First-principles data

- tetragonal F4 Rb5 Sn1 [I-4, No. 82]: r²SCAN crystal density 3.88 g/cm3, signed distance to the hull of all other phases (positive above) 64 meV per atom, cohesive energy per atom 3.36 eV/atom
- (100)-oriented monoclinic Cl8 Li2 Pb3 surface [C2/m, No. 12]: r²SCAN VBM depth below vacuum 7.43 eV
- tetragonal H1 O2 V1 [I4/m, No. 87]: r²SCAN calculated band gap 0.34 eV
- tetragonal Al1 Ga4 N5 [I-4m2, No. 119]: HSE06 calculated band gap 3.38 eV [measured: Al0.2Ga0.8N (alloy, P63mc): optical gap 3.88 eV (film, n-type, on sapphire, from transmission cut-off near 320 nm, nominal composition, optical transmission)]
- monoclinic Hf3 N5 Ti3 [Cm, No. 8]: r²SCAN calculated band gap 0.00 eV
- orthorhombic As2 Se7 Sr10 [Pnnm, No. 58]: r²SCAN crystal density 4.32 g/cm3, signed distance to the hull of all other phases (positive above) 28 meV per atom, cohesive energy per atom 4.26 eV/atom
- (10-1)-oriented monoclinic Ca1 O2 surface [C2/c, No. 15]: r2SCAN+rVV10 VBM depth below vacuum 5.33 eV
- orthorhombic Co3 Mn2 O8 [Imm2, No. 44]: r2SCAN+U shear modulus of elasticity 76 GPa, modulus of elasticity 196 GPa
- orthorhombic S3 Sc1 Sm1 [Pnma, No. 62]: HSE06 (remark: 4f levels left out) calculated direct band gap 2.92 eV
- (01-12)-oriented trigonal As2 Cu3 La1 surface [P-3m1, No. 164]: r²SCAN workfunction 3.91 eV
- (10-12)-oriented hexagonal O2 Rb1 Sc1 surface [P63/mmc, No. 194]: r2SCAN+rVV10 γ_surf 0.90 J/m²
- Ru4Zn2Si3 [I4/mmm], (001) surface: r²SCAN workfunction 3.56 eV